DFT results

When a Ga atom (bonded to 4 O; 3.26 Å from the defect) at an O vacancy (charge +2; the missing O was bonded to 2 Ga and 1 Zn; nearest metals Ga at 2.2 Å, Zn at 2.3 Å, Ga at 2.6 Å, Zn at 3.0 Å and Ga at 3.3 Å) in a-InGaZnO₄ at a low density of 5.24 g/cm³ is calculated with LAK on r2SCAN geometries (remark: such values missed their lab check; a learned potential made the glass; the structure isn't a minimum in HSE06; includes a lasting rearrangement of the glass), the C_Q(⁷¹Ga) is 12.0 MHz.